DFT results

- monolayer of MoS2, then modified (added F: 5.7 per nm²), recoil ejection of MoF6S2 from the surface, kick along the outward normal to the group MoF6S2 as a whole, which has 1 Mo-S bond to the surface and whose Mo lies 2.59 Å below the highest atom, 1.40 nm² cell at 0 K: r2SCAN molecular dynamics (remark: not checked against measurements) outward kinetic energy left to the MoF6S2 once it has escaped (estimated after a recoil of 0.5506 eV) 0.00 eV, outward kinetic energy left to the MoF6S2 once it has escaped (estimated after a recoil of 0.8538 eV) 0.29 eV
- reaction NiCp2(g) + 3 SiH2Cl2(g) → NiSi(s) + 2 CpH(g) + 2 SiHCl3(g) + H2(g): optB88-vdW//rev-vdW-DF2 (remark: this method missed its lab check, putting depositions too far uphill) electronic reaction energy -2.01 eV, reaction free energy with each gas at 1 bar (200 °C) -2.40 eV, reaction free energy with each gas at 1 bar (300 °C) -2.49 eV, reaction free energy with each gas at 1 bar (400 °C) -2.59 eV
- fluorinated bixbyite In2O3(111) surface with 3.4 bridging F/nm², etch step *InF + HF(g) → *InF-F + H (on 1 O) (HF splitting its H-F bond), at a site with one In that starts bonded to O at 2.15, O at 2.16, O at 2.20, O at 2.25, O at 2.27 and F at 2.28 Å, 1.78 nm² cell: rev-vdW-DF2//r2SCAN+rVV10 (remark: not checked against measurements) adsorption energy before reaction (negative if bound) -0.94 eV, reaction energy (from the separated reactants to the product) -0.91 eV
- F-43m ZnTe with [Na_Zn] = 1.1×10²¹ cm⁻³ (6.25% of Zn sites), periodic array of neutral dopants, at the undoped r2SCAN+rVV10 lattice, no spin-orbit coupling: LAK on r2SCAN geometries (remark: not checked against measurements) calculated band gap of the undoped host 2.134 eV
- diffusion of O_i along the (011) twin interface in TiSi2 (Strukturbericht C54), with a the shortest axis and c the longest: RPBE (remark: not checked against measurements) segregation energy from the same defect in bulk TiSi2 (negative if bound) -0.72 eV
- gas-phase dissociation Te(tBu)Cl⁻ → TeCl⁻ + tBu: ωB97M-V//ωB97X-D3(BJ) (remark: not checked against measurements) dissociation energy at 0 K 1.24 eV
- NH2/NH-terminated β-Si3N4(0001) (6.0 NH2 nm⁻², 6.0 NH nm⁻²), band of the N-H stretch of weakly hydrogen-bonded NH2 bonded to Hf and Si (the higher in wavenumber of 2 such; one mode per cell) at the reacting site after the step N-H* + HfBr4 → N-HfBr3* + HBr, 1.5 nm² cell: rev-vdW-DF2 (remark: such values missed their lab check in r2SCAN+rVV10; the product may have lower forms) harmonic wavenumber 3404 cm-1
- amorphous multicomponent oxide with In, Ga and Zn cations in a mole ratio of 5:1:6, O atom (bonded to 1 In and 3 Zn at 1.89 to 2.16 Å), defect-free, quenched sample 7: HSE06 on r2SCAN geometries (remark: such values missed their lab check; a learned potential made the glass) quadrupole coupling C_Q of ¹⁷O -2.79 MHz
- pristine Ge(100) in the p(2×2) asymmetric-dimer structure, band of the antisymmetric C-H stretch of CH3 bonded to N (2 modes per cell) at the reacting site after the step SiMe3(NMe2) → SiMe3* + NMe2*, 1.3 nm² cell: DFT (PBEsol) (remark: not checked against measurements; the product may have lower forms) infrared intensity (per cell, field normal to the surface) 7.3 km/mol
- polar orthorhombic (Pca21) HfO2 with Sc on 6.25% of the cation sites and V on 6.25% of the cation sites, stress-free, one quasi-random Hf28Sc2V2O64 cell, uniform polarization reversal with the polar and spacer layers swapping roles: HSE06 on r2SCAN+rVV10 geometries (remark: another path to the same state is lower) calculated band gap (at the transition state) 3.61 eV
- amorphous gallium-zinc oxide (1:2 Ga:Zn), Zn atom (bonded to 5 O; to 4 O without the defect; 3.74 Å from the defect) at interstitial H (charge -1; as H on metal; nearest metals Zn at 1.6 Å, Zn at 1.7 Å, Zn at 2.0 Å, Zn at 2.7 Å and Zn at 3.4 Å): r2SCAN meta-GGA (remark: not checked against measurements; a learned potential made the glass; usually not the lowest form at this charge; without the cell's charged background, about 0.2 eV higher per unit of positive charge; with the core hole its sign may differ) initial-state Zn 1s binding-energy shift (relative to its element's mean in the defect-free film) -0.20 eV, initial-state Zn 1s binding-energy shift (relative to the same atom without the defect) -0.55 eV
- OH on S's site in free-standing monolayer GeS (puckered): dielectric-dependent range-separated hybrid r2SCAN (remark: such values missed their lab check) transition level above valence band (+1/0) 1.62 eV, transition level below conduction band (+1/0) 1.84 eV, transition level relative to the vacuum level (+1/0) -4.52 eV, transition level above valence band (0/-1) 2.15 eV, transition level below conduction band (0/-1) 1.31 eV, transition level relative to the vacuum level (0/-1) -3.99 eV
- one oxygen atom adsorbed on a 1T-phase PtS2 monolayer: transition-state theory on PBEsol (remark: the same calculation in r2SCAN+rVV10 missed its lab check on barriers; the prefactor is assumed, and may be tenfold off) rate per path of hopping in the easiest direction (25 °C) 1.2e-26 s⁻¹, rate per path of hopping in the easiest direction (100 °C) 8.9e-19 s⁻¹, rate per path of hopping in the easiest direction (250 °C) 9.3e-10 s⁻¹, rate per path of hopping in the easiest direction (400 °C) 9.9e-05 s⁻¹
- PtAl2 (space group Fm-3m), free-standing 0.56 nm diameter [110] nanowire, 6 atoms per repeat, as Al4Pt2: PBEsol on rescaled r2SCAN geometries (remark: partly reconstructed from the ideal cut) density of states at the Fermi level 0.702 states/(eV atom)
- amorphous Al2O3 with 7.2 OH per nm², C atom (in C16H41N4Ta; bonded to N and 3 C) of reacted Ta(NtBu)(NEt2)3 (turned into C16H41N4Ta (with H2 from the slab, on O)), coverage 0.45 per nm²: r2SCAN on r2SCAN+rVV10 geometries (remark: one small patch, and a learned potential made the glass; the surface is metastable, as it has a lower form; other products may be lower) Bader charge of C (ground state) 0.47 e, Bader charge of C (with the core hole, counting its charge) -0.67 e, adsorbate's gain of Bader electrons with the core hole (which overstates the charge transfer) 0.12
- B substituting for Si at the Σ9 (221)[1-10] symmetric tilt grain boundary of fluorite CoSi2, 0.79 solute atoms per nm²: DFT (PBEsol) (remark: not checked against measurements) segregation energy from the same sort of site in bulk CoSi2 (negative if bound) (most stable site) -1.19 eV
- cubic O3Sc2 (space group #206), point defect V_Sc, on the Sc site with 6 O neighbours at a mean 2.12 Å, net spin 1 μB at charge +2 and 0 μB at charge +1: HISS (remark: the same atoms are lower as another defect; the spin is unsure; may be a broken-symmetry spin state; such barriers missed their lab check, and real ones can be far lower) classical capture barrier from the configuration-coordinate curves (hole capture at charge +1) 0.00 eV, Marcus capture barrier (hole capture at charge +1) 0.00 eV
- amorphous multicomponent oxide with In, Ga and Zn cations in a mole ratio of 1:4:1, O atom (neighbours Ga at 1.82 Å (which has 4 O), Ga at 1.87 Å (4 O), Ga at 1.99 Å (5 O)), defect-free, quenched sample 1, 1 eV broadening, energy scale calibrated to ZnO's measured peak: LAK with a full core hole on r2SCAN geometries (remark: such values missed their lab check; a learned potential made the glass) onset of the O K-edge absorption (where the cross-section reaches 0.25 Mb) 532.76 eV, centroid of the O K-edge absorption (over 528 to 548 eV) 538.92 eV, peak energy of the O K-edge absorption (1st of 2 peaks) 535.1 eV, peak energy of the O K-edge absorption (2nd of 2 peaks) 539.8 eV
- cubic AsIn (space group #216), in compression along [100], other stresses relaxed: r2SCAN meta-GGA volume change (at 24% compressive strain) -7.9 %, volume change (at 26% compressive strain) -8.8 %, volume change (at 28% compressive strain) -9.9 %, volume change (at 30% compressive strain) -10.9 %
- aqueous oxidation of the Si-Si bond of Si(BH3⁻)(SiH3)(OH)-SiH3 (a cluster model of silicon with boron) by peracetic acid, 3 further explicit waters, etchant at 1 mol/L, one-step oxidation: ωB97M-V/SMD//B3LYP-D4 (remark: this method missed its lab check; the change with temperature is unreliable) Gibbs energy barrier at 80 °C (largest rise from the reactants or any minimum reached first) 105.1 kJ/mol, log10 of the Eyring rate per bond in s⁻¹ (80 °C, 1 mol/L of etchant) -2.7
- amorphous Ga-Zn oxide (Ga:Zn = 5:1), Ga atom (bonded to 4 O; 3.98 Å from the defect) at interstitial H (charge -1; as a hydroxyl; nearest metals Ga at 2.3 Å, Ga at 2.4 Å, Ga at 2.4 Å, Zn at 2.7 Å and Ga at 3.1 Å): r2SCAN meta-GGA (remark: not checked against measurements; a learned potential made the glass; metals trap two of the electrons; includes a lasting rearrangement of the glass; without the cell's charged background, about 0.2 eV higher per unit of positive charge; with the core hole its sign may differ) initial-state Ga 1s binding-energy shift (relative to its element's mean in the defect-free film) -0.06 eV, initial-state Ga 1s binding-energy shift (relative to the same atom without the defect) -0.42 eV
- glassy Ga2O3, O atom (bonded to 3 Ga at 1.86 to 1.98 Å), defect-free, quenched sample 6: r2SCAN meta-GGA (remark: such values missed their lab check; a learned potential made the glass) quadrupole coupling C_Q of ¹⁷O 5.82 MHz, field-gradient asymmetry η 0.14
- hexagonal CW (space group #187), free-standing (10-10) slab, 3.03 nm thick,, 24 atomic layers, unlike faces with the top one C-terminated, 300 K, current along [0001]: PBEsol on rescaled r2SCAN geometries (remark: not checked against measurements; functionals differ widely on its moments) ballistic conductance per width 16.0 G₀/nm, ballistic conductance per cross-sectional area 0.411 ×10¹⁵ S/m², ratio to the bulk's ballistic conductance per area 1.68, ratio to the bulk's conductivity (at the same constant relaxation time) 1.38
- amorphous indium-gallium oxide (1:2 In:Ga), O atom (bonded to 2 In and 2 Ga; 3.19 Å from the defect) at an O vacancy (charge +2; the missing O was bonded to 2 In and 1 Ga; nearest metals Ga at 2.2 Å, In at 2.5 Å, Ga at 2.5 Å, In at 2.9 Å and In at 3.5 Å): HSE06 on r2SCAN geometries (remark: such values missed their lab check; a learned potential made the glass) quadrupole coupling C_Q of ¹⁷O -3.23 MHz